AgInP2Se6 (space group R3)
functional: DFT-r2SCAN
electron effective mass: 0.25 electron masses

SrCaPb (space group Pnma, no. 62)
functional: DFT-r2SCAN
electron effective mass: 0.26 electron masses

SrCrMoS4 (space group Pm, no. 6)
functional: r2SCAN+rVV10
electron effective mass: 2.65 electron masses

LiSi5S (space group P-3m1, no. 164)
functional: HSE06 with spin-orbit coupling where it matters
electron effective mass: 0.34 electron masses

KSb (space group P21/c, no. 14)
functional: r2SCAN+rVV10
electron effective mass: 0.51 electron masses

RbCaSb (space group P4/nmm)
functional: DFT-r2SCAN
electron effective mass: 0.58 electron masses

InGa3Te4 (space group R3m, no. 160)
functional: DFT-r2SCAN
electron effective mass: 0.24 electron masses

LiSbTeO6 (space group R3)
functional: DFT-r2SCAN
electron effective mass: 0.55 electron masses

Sr2CaMgSn2 (space group P42/nmc, no. 137)
functional: r2SCAN+rVV10
electron effective mass: 0.40 electron masses

Sr2BeSb2 (space group Ibam, no. 72)
functional: HSE06 with spin-orbit coupling where it matters
electron effective mass: 0.69 electron masses

Tl2Sn2S3 (space group C2/c, no. 15)
functional: r2SCAN+rVV10
electron effective mass: 0.32 electron masses

MgIn2Te4 (space group I-4, no. 82)
functional: r2SCAN+rVV10
electron effective mass: 0.21 electron masses

wurtzite AlSb
functional: r2SCAN+rVV10
electron effective mass: 0.30 electron masses
experiment: AlSb (F-43m): electron mass 0.3 m_e (mean value)

Li2BiSeBr3 (space group P3m1, no. 156)
functional: r2SCAN+D4
electron effective mass: 0.39 electron masses

Ga4Al2O9 (space group C2/m, no. 12)
functional: DFT-r2SCAN
electron effective mass: 0.32 electron masses

ScCr3Se4S2 (space group P-1, no. 2)
functional: DFT-r2SCAN
electron effective mass: 0.38 electron masses

Cs2Sn2S3 (space group I213, no. 199)
functional: r2SCAN+rVV10
electron effective mass: 0.67 electron masses

CsSnBr2Cl (space group Pmc21, no. 26)
functional: r2SCAN+rVV10
electron effective mass: 0.21 electron masses

ZrGeO4 (space group I41/a, no. 88)
functional: r2SCAN+rVV10
electron effective mass: 1.22 electron masses

LiIn2SbSe2 (space group I-4m2)
functional: r2SCAN+rVV10
electron effective mass: 0.10 electron masses

Mg3GaN3 (space group R3m, no. 160)
functional: DFT-r2SCAN
electron effective mass: 0.19 electron masses

KBiTe2 (space group R-3m, no. 166)
functional: DFT-r2SCAN
electron effective mass: 0.19 electron masses

Tl3SeCl (space group Cmcm, no. 63)
functional: r2SCAN+rVV10
electron effective mass: 0.32 electron masses

Rb2ThO3 (space group C2/m, no. 12)
functional: DFT-r2SCAN
electron effective mass: 0.51 electron masses